{"formula": "hexagonal Pt2Ni2GeSi", "sg": "P-6m2, hexagonal", "xc": "MACE-MPA-0 (machine-learned potential)", "bulk modulus [GPa]": 191}
{"formula": "InAl2GaSe6", "sg": "R3", "xc": "MACE-MPA-0 (machine-learned potential)", "bulk modulus [GPa]": 63}
{"formula": "rhombohedral Zn2SnGeO6", "sg": "R3, rhombohedral", "xc": "rigid-ion Morse (force field)", "bulk modulus [GPa]": 210}
{"formula": "cubic Fe3Ni", "sg": "Pm-3m, cubic", "case": "lattice parameters set to Fe3Pd values", "xc": "EAM (force field)", "bulk modulus [GPa]": 78}
{"formula": "cubic potassium calcium fluoride", "xc": "PBEsol", "bulk modulus [GPa]": 53}
{"formula": "cubic Mg3Lu", "sg": "Pm-3m, cubic", "xc": "PBEsol", "bulk modulus [GPa]": 43}
{"formula": "tetragonal SrPbNb2O6", "sg": "P4/mmm, tetragonal", "xc": "r2SCAN", "bulk modulus [GPa]": 192}
{"formula": "hexagonal Y4As2S3", "sg": "P-6m2, hexagonal", "xc": "PET-MAD-S 1.6+D3(BJ) (machine-learned potential)", "bulk modulus [GPa]": 71}
{"formula": "bcc sodium", "xc": "PBEsol", "bulk modulus [GPa]": 8, "experimental value": "bulk modulus = 6.3 GPa (299 K, direct isothermal compression)"}
{"formula": "cubic PbGe", "sg": "F-43m, cubic", "xc": "PBEsol", "bulk modulus [GPa]": 43}
{"formula": "trigonal Li2FeP2Te6", "sg": "P312, trigonal", "xc": "PET-OMat-S (machine-learned potential)", "bulk modulus [GPa]": 23}
{"formula": "Y2Sc5GaN8", "sg": "P4/mmm", "xc": "r2SCAN", "bulk modulus [GPa]": 197}
{"formula": "Ir2Cu", "sg": "I4/mcm", "xc": "PBEsol", "bulk modulus [GPa]": 282}
{"formula": "ScInN2", "sg": "P4/mmm", "xc": "PET-OMat-S (machine-learned potential)", "bulk modulus [GPa]": 177}
{"formula": "trigonal ordered Hg0.25Zn0.75Se", "sg": "P3m1, trigonal", "xc": "PBEsol", "bulk modulus [GPa]": 60}
{"formula": "marcasite-type ruthenium diantimonide", "sg": "Pnnm, orthorhombic", "xc": "rev-vdW-DF2", "bulk modulus [GPa]": 111}